formula  symmetry  case  functional  G0W0 electron effective mass along the lightest direction [m0]  G0W0 electron effective mass along the heaviest direction [m0]  assured G0W0 electron DOS effective mass [m0]  G0W0 Fermi surface complexity factor for electrons  assured N_v*K* for electrons from one-shot GW
CdPdO3  R-3  start: r²SCAN, carriers: electrons  G₀W₀@r2SCAN  1.30  1.97  5.60  6.1  6.1
NiZrS2  P3m1, #156  start: HSE06, carriers: electrons  G₀W₀@HSE06  0.99  1.03  3.04  5.2  5.2
MgZr2SnSe6  R3, #146  start: r²SCAN, carriers: electrons  G₀W₀@r2SCAN  1.03  1.60  3.15  4.4  4.4
CdGeS  Imm2, #44  start: r²SCAN, carriers: electrons  G₀W₀@r2SCAN  0.10  0.12  0.10  0.9  0.9
c-Zr3N4  I-43d, #220  start: r²SCAN, carriers: electrons  G₀W₀@r2SCAN  0.43  0.43  0.68  1.9  1.9